DFT results

r2SCAN+rVV10 run on CaPb3Te4 [R-3m] finished: bulk modulus K = 44 GPa
r2SCAN+rVV10 run on Zr7O11N2 [P1] finished: bulk modulus K = 213 GPa
DFT (r2SCAN) run on MgNi4As2 [P4_2/mnm] finished: bulk modulus K = 150 GPa
DFT (r2SCAN) run on TiRh18Zn10B8 [P4/mbm] finished: bulk modulus K = 218 GPa
r2SCAN+rVV10 run on LiGe3SbTe5 [R3m] finished: bulk modulus K = 38 GPa
r2SCAN+rVV10 run on ZrTaN2 [P4/mmm] finished: bulk modulus K = 310 GPa
r2SCAN+rVV10 run on Zr2Se [P6_3/mmc] finished: bulk modulus K = 115 GPa
r2SCAN+rVV10 run on Sr5Bi3 [P6_3/mcm] finished: bulk modulus K = 31 GPa